First-principles data

ordered Ba₂Zn₀.₅Cd₀.₅ (Cmmm), ε_biax = -4.5% in the (001) plane by r2SCAN+SOC -> volume 42.7 A^3/atom
NaAlSbH (P6₃mc) by r2SCAN meta-GGA -> hole effective mass (harmonic mean over directions) 0.281 m_0
Ga3AlN4 (R3m), -0.8% uniaxial strain along [11-20] by DFT (PBEsol) -> strain energy Es 0.647 meV atom⁻¹, σ_uniaxial (tensile > 0) -2.333 GPa
La₃Y₃InGa₂Ge₃ (C2), ε_biax = -1.5% in the (001) plane by HSE06 hybrid DFT -> volume 25.7 A^3/atom
ScZr₂Al (P4/mmm) by HSE12s -> mean density of states in a window of roughly ±0.2 eV centred on EF 0.808 states/eV per atom, Fermi-surface average of vF 3.188 10⁵ m/s
CdTe, +3.38% shear deformation between [001] and [110] by PBEsol+D3(BJ) -> strain energy Es 2.354 meV atom⁻¹, shearing stress (τ) 0.683 GPa
MgAu₂Se₄ (I4₁/a) by DFT (PBEsol) -> volume 21.7 A^3/atom
ScBiAs₂Se₄Te₂ (Cm) by r2SCAN+D3(BJ) -> electron effective mass 0.22 m_0
MgAg₂PbS₄ (P-42m) by DFT (PBEsol) -> C33 68.28 GPa, C44 20.17 GPa, ν_VRH 0.393, polycrystalline longitudinal sound velocity 3.904 km/s, transverse sound velocity vt of the polycrystalline aggregate 1.640 km/s, Debye temperature from elastic constants 191.5 K
Nb₅Hf (C2/m), uniaxial [100] strain of -0.5% by r2SCAN meta-GGA -> volume 18.7 A^3/atom
Hg5SSe4 (I-4) by Stillinger-Weber (force field) -> min. optical phonon freq. at Γ (imag. as negative) 61.50 1/cm
ordered AlAs₀.₈Sb₀.₂ (I-4m2), uniaxial [001] strain of -1% by DD-RSH-CAM -> calculated bandgap energy 1.83 eV